According to HSE06, Ni incorporated on the Zr sublattice (Ni_Zr) in baddeleyite (zirconium oxide) (charge -2, spin 1, about C1 symmetry, nucleus: Zr with 7 O at 1.97 to 2.33 Å, 3.8 Å from the atom with the most spin) (remark: hardly checked against measurements for such a metal; the isotropic part is numerically unsure by about 3 MHz; the isotropic part lacks core polarization) has an isotropic ⁹¹Zr hyperfine coupling a of -4.41 MHz.